Q: What does r²SCAN+rVV10//rev-vdW-DF2 give for Ru(dmbd)(CO)3 adsorbed on Ru(10-15) precovered with 5.9 O per nm² (1.69 nm² cell, dmbd: 2,3-dimethylbutadiene) (remark: the same calculation in rev-vdW-DF2 missed its lab check on clean surfaces; the search may have missed a lower arrangement of the layer)?
A: The adsorption energy (negative values indicate binding) is -3.85 eV.

Task: estimate the LDA result for tetragonal (P42/nmc) Hf0.5Zr0.5O2 co-doped with 3.12 at.% La and 3.12 at.% P (cation basis) (stress-free, one quasi-random Hf15Zr15LaPO64 cell) (remark: not checked against measurements).
Answer: theoretical energy band gap (counting any defect levels) 4.13 eV

Task: estimate the rev-vdW-DF2 result for the band of the C-H stretch of CH bonded to two C and Mo (one mode per cell) at the reacting site before the step C5H5* → C5H4* + H* (earlier: Cp is adsorbed alone) on bare Mo(110) (1.1 nm² cell) (remark: such values missed their lab check in r2SCAN+rVV10).
Answer: ω_harm 3114 cm^-1

Task: estimate the RPBE//rev-vdW-DF2 result for the reaction PF2* → PF* + F* on Pt(111) (remark: not checked against measurements).
Answer: reaction energy for separately adsorbed reactants and products 1.02 eV

Task: estimate the rev-vdW-DF2//r²SCAN+rVV10 result for the ligand transfer F* + Al(CH3)3 → CH3* + AlF(CH3)2, which hands CH3 to a top Ga atom (originally bonded to 3 F and 2 O) on fluorinated β-Ga2O3(010), with 11.6 F per nm² (1.37 nm² cell) (remark: r2SCAN+rVV10 missed its lab check on barriers; a bond has opened before the start, over an unknown barrier; a more strongly bound state lies off this path; the saddle may be that of another motion; the surface is metastable, as it has a lower form).
Answer: E_a,overall (largest rise from any state to a later one, incl. desorption) 1.26 eV

Task: estimate the LAK on r²SCAN geometries result for an O atom (bonded to 3 Ga at 1.87 to 1.93 Å) (the lower in coupling of 2 such) in amorphous Ga-Zn mixed oxide with a molar Ga-to-Zn ratio of 2:1 (defect-free, quenched sample 6) (remark: such values missed their lab check; a learned potential made the glass).
Answer: C_Q(¹⁷O) 5.50 MHz

Task: estimate the DD-PBE0 on HSE06 geometries result for a tin-on-lanthanum substitution in A-type La2O3 (charge 0, spin 1/2, about C3v symmetry) (remark: this charge is never the stable one).
Answer: total net spin on lanthanum atoms 0.05 electrons, total net spin on oxygen atoms 0.52 electrons and total net spin on tin atoms 0.44 electrons

Task: estimate the GGA-PBEsol result for a rhodium-on-zirconium substitution in rock-salt ZrN (remark: not checked against measurements).
Answer: change in defect formation energy at -1.5% volumetric strain under hydrostatic deformation 50 meV, change in defect formation energy at +1.5% volumetric strain under hydrostatic deformation -55 meV and strain-induced shift in formation energy, uniaxial stress along [100], ε = +1% -58 meV

Task: estimate the HSE06 result for Y on Al's site next to interstitial N in wurtzite AlN [P63mc] (charge +2, spin 1/2, about C1 symmetry, nucleus: Al with 4 N at 1.83 to 2.00 Å, 2.49 Å from the atom with the most spin).
Answer: ²⁷Al quadrupolar coupling constant 22.6 MHz, quadrupolar asymmetry parameter η_Q 0.08, Voronoi spin population of the atom 0.018 electrons, N_s↑ − N_s↓ in the atom's PAW sphere 0.002 electrons, p contribution to the site's PAW-sphere spin magnetisation 0.007 electrons and d contribution to the site's PAW-sphere spin magnetisation 0.005 electrons

Q: What does binary-encounter-Bethe (BEB) theory on G0W0 levels//ωB97X-D3(BJ) give for gaseous BCl(OH)2 (name: chlorodihydroxyborane) (remark: this method missed its lab check)?
A: The peak electron-impact TICS is 8.56 Å².

Q: What does rev-vdW-DF2 give for an ordered monolayer of the thiol C2H6S (R-SH → RS* + ½ H2, R = ethyl) on Ir(111) (clean surface) (5.24 molecules per nm², 1 per cell) (remark: not checked against measurements)?
A: The substrate work function before coating is 5.79 eV.

Task: estimate the r²SCAN+rVV10 result for antipolar orthorhombic (Pbca) HfO2 doped with 12.5 cat.% Gd, charge-compensated by oxygen vacancies on 3.12% of the O sites (clamped to the polar phase's (001) plane at 0% biaxial strain, in its own lowest orientation, one quasi-random Hf28Gd4O62 cell) (remark: not checked against measurements).
Answer: ΔE relative to the polar Pca2_1 film -3.5 meV per formula unit

Task: estimate the r²SCAN result for SiGe (space group F-43m) doped with 7.3×10²⁰ cm⁻³ Cd occupying 3.12% of the Si sublattice (ordered alloy, periodic array of neutral dopants, at the undoped r2SCAN lattice, no spin-orbit coupling) (remark: not checked against measurements; its carriers are neither clearly free nor bound; the valence band edge is ill-defined).
Answer: theoretical in-gap impurity band centroid above the valence band edge 0.11 eV, theoretical in-gap impurity band minimum (energy above the VBM) -0.07 eV, theoretical upper limit of the impurity-induced band of gap states above the valence band maximum (VBM) 0.35 eV, filling factor of the impurity band within the energy gap 31 %, Cd contribution to the impurity band in the band gap 11 % and weight of the in-gap impurity band on the neighbors of Cd 29 %

Task: estimate the HISS result for W on Hf's site next to interstitial H in monoclinic HfO2 [P21/c] (net spin 0 μB at charge +3 and 1 μB at charge +2) (remark: the pair isn't bound at some charges; the host also self-traps holes; such values missed their lab check).
Answer: 0 K emission peak width (FWHM) for capture of a VBM hole by the +2 charge state 0.55 eV

Task: estimate the optB88-vdW on rev-vdW-DF2 geometries result for an ordered monolayer of the phosphonic acid C6H6F9O3P (R-PO(OH)2 → RPO3H* + ½ H2, R = 1H,1H,2H,2H-perfluorohexyl) on Cu(100) (clean surface) (2.25 molecules per nm², 1 per cell) (remark: not checked against measurements; noisy by about 0.05 eV).
Answer: substrate work function before coating 4.83 eV

Q: What does PBEsol on rescaled r²SCAN geometries give for an extra N atom in amorphous W2C (in one cell, at the highest saddle of the easiest endless path, with nearby atoms C 1.84, W 2.05, W 2.07, W 2.11, W 2.13, W 2.59 Å away, without zero-point energy) (remark: not checked against measurements; for H in metallic glasses such barriers are mostly above the measured ones; a learned potential made the glass)?
A: The activation energy of permeability (per atom, from N2 gas) is 1.10 eV and the activation energy for diffusion Q_d is 2.52 eV.

Q: What does PBE0-D3(BJ)/SMD//B3LYP-D4 with 12 explicit outer waters give for the aqueous reaction [Y(H2O)8]3+ + C10H12N2O84- ⇄ [Y(C10H12N2O8)(H2O)2]- + 6 H2O (ligand, in any protonation state: ethylenediaminetetraacetate) (remark: the same calculation in ωB97M-V/SMD missed its lab check; the method's mean absolute error on like measurements is 3.3 log units)?
A: The log10 K_assoc at T = 25 °C is 38.7.

Q: What does RPBE//r²SCAN+rVV10 give for the etch step *Al + *OH + HF(g) + H2O(g) → *Al-F + H2O(g) + H2O(g) (HF turning OH into H2O, with H2O as the proton's relay) on hydroxylated (0001) surface of α-Al2O3 with a bridging OH density of 15.3 nm⁻² (1.37 nm² cell) (remark: not checked against measurements)?
A: The E_ads of both molecules together before reaction (negative if bound) is -0.72 eV and the E_rxn at the best site found, isolated reactants to isolated products is -0.83 eV.

Q: What does r²SCAN give for near-interfacial nitrogen vacancy in the Al2O3/GaN(0001) system (6.2 Å into the GaN from interface 2, the N face, (000-1), of GaN against Al2O3) (remark: one site in one model; shallow levels aren't counted)?
A: The energetically favoured charge state with E_F at the top of the GaN valence band is 1 e and the stable charge q at the GaN conduction-band edge Fermi level position is 0.00 e.

Q: What does r²SCAN give for a Ga atom (bonded to 4 O; 3.41 Å from the defect) at an O vacancy holding one H (charge -1; as H on metal; the missing O was bonded to 1 In and 2 Ga; nearest metals Ga at 1.8 Å, In at 2.1 Å, Ga at 2.1 Å, Ga at 3.4 Å and Ga at 3.6 Å) in amorphous In-Ga mixed oxide with a molar In-to-Ga ratio of 1:5 (remark: not checked against measurements; a learned potential made the glass; metals trap two of the electrons, and in HSE06 such forms are almost never as stable as charge +1; without the cell's charged background, about 0.2 eV higher per unit of positive charge; with the core hole its sign may differ)?
A: The initial-state Ga 1s core-level shift (CLS) from the mean Ga binding energy in the defect-free film is -0.54 eV and the initial-state contribution to the Ga 1s binding energy shift, referenced to the same atom with no defect present is 0.19 eV.

Q: What does r²SCAN ΔSCF give for an In atom (with a share of the trapped electrons; neighbours O at 2.15, 2.21, 2.34 and 2.45 Å; nearest metal Ga at 3.07 Å; 3.48 Å from the defect) at an O vacancy holding one H (charge -1; as H on metal; the missing O was bonded to 2 In and 1 Ga; nearest metals Ga at 1.8 Å, In at 2.0 Å, In at 2.4 Å, In at 3.4 Å and In at 3.5 Å) in amorphous In-Ga mixed oxide with a molar In-to-Ga ratio of 2:1 (remark: not checked against measurements; a learned potential made the glass; it may ionize in a larger cell; metals trap two of the electrons, and in HSE06 such forms are almost never as stable as charge +1; includes a lasting rearrangement of the glass; without the cell's charged background, about 0.2 eV higher per unit of positive charge)?
A: The E_B(In 3d) − ⟨E_B(In 3d, defect-free film)⟩ is -0.67 eV.

Task: estimate the PBEsol + Landauer transport result for boron substituted for silicon at the (111) twin boundary in MnP-structured NiSi (2.63 solute atoms per nm²) (remark: the same calculation in r2SCAN missed its lab check on pure metals' clean boundaries; may not be converged).
Answer: Δγ_GB (specific resistance change from the clean GB) 0.030 fΩ m², area-specific resistance 1.50 fΩ m², mean electron reflectivity 48.2 % and Landauer conductance per unit area 0.3215 ×10¹⁵ S/m²

Q: What does r²SCAN give for an O atom (bonded to 3 In; 2.98 Å from the defect) at interstitial H (charge +1; as a hydroxyl; nearest metals Zn at 2.4 Å, Zn at 2.5 Å, In at 2.6 Å, In at 2.7 Å and In at 2.7 Å) in amorphous In-Zn mixed oxide with a molar In-to-Zn ratio of 1:3 (remark: such values missed their lab check; a learned potential made the glass)?
A: The C_Q(¹⁷O) is 4.67 MHz and the η_Q is 0.47.

Q: What does r²SCAN+rVV10 on r²SCAN geometries give for an added Mo atom in borophosphosilicate glass, 3 B + 2 P per 14 Si (mean over cells' lowest sites) (remark: not checked against measurements; the glass is a bond-switching model)?
A: The transition level ε(+3/+2) measured from the VBM is 0.23 eV, the transition level ε(+2/+1) measured from the VBM is 2.28 eV and the transition level ε(+1/0) measured from the VBM is 2.36 eV.